Formula; Space group; System; Functional; Remark; Formation enthalpy [eV per atom]; experiment
TiZrSn2O6; No. 123; -; WC; -; -2.43; -
Sn8S7Se; Fmm2; -; r²SCAN+rVV10; doubtful: it includes the strain energy of another functional's geometry; -0.53; -
Al4NiCoRu2; No. 166; -; GGA-PBE; -; -0.66; -
ZrSiC2; No. 156; P3m1-ordered, unlike-pair fraction 38%; GGA-PBEsol; -; -0.01; -
Fe3Co5; Pm; -; r²SCAN; doubtful: it includes the strain energy of another functional's geometry; -0.07; -
Cd2ZnS2Se; I-4m2; -; MS2; doubtful: it includes the strain energy of another functional's geometry; -0.63; -
Ru2TiWO8; No. 10; -; GGA-PBE; -; -1.73; -
B3NP2; No. 156; -; GGA-PBE; -; -0.23; -
nickel germanide; No. 194; -; r²SCAN; -; -0.24; -
InHf3N4; No. 221; -; PET-OMat-S (machine-learned potential); -; -1.17; -
PbSi3C4; No. 215; -; PBE+D3(BJ); doubtful: it includes the strain energy of another functional's geometry; 0.31; -
Ca2TiBiO6; Fm-3m; -; GGA-PBEsol; -; -2.30; -
SnSi3CGe3; No. 8; -; GGA-PBEsol; doubtful: it includes the strain energy of another functional's geometry; 0.24; -
Sc4InN5; I4/mmm; -; GGA-PBE; doubtful: it includes the strain energy of another functional's geometry; -1.50; -
SnCdO2; No. 129; -; GGA-PBE; -; -0.97; -
AlScLa2O6; No. 187; -; GGA-PBEsol; -; -3.32; -
ZnSnCdO3; No. 99; -; r²SCAN; doubtful: it includes the strain energy of another functional's geometry; -1.18; -
Re2Pt2S7Se; No. 156; -; PBE+D3(BJ); -; -0.10; -
KMo2O4; Fd-3m; -; SCAN; "not the ground state; doubtful: it includes the strain energy of another functional's geometry"; -1.77; -
Hf3MoN2; Imm2; -; r²SCAN; doubtful: it includes the strain energy of another functional's geometry; -1.13; -
SnTiBa2O6; No. 123; -; MACE-MPA-0 (machine-learned potential); -; -2.77; -
SbNbBi2Cl2; P3m1; -; SevenNet-l3i5 (machine-learned potential); doubtful: it includes the strain energy of another functional's geometry; -0.27; -
zirconium silicate; No. 216; -; PW91; -; -3.05; ZrSiO4 (phase not stated): formation enthalpy -3.493 eV/atom (298 K)
SnSi3Ge4; No. 156; -; LDA; doubtful: it includes the strain energy of another functional's geometry; 0.08; -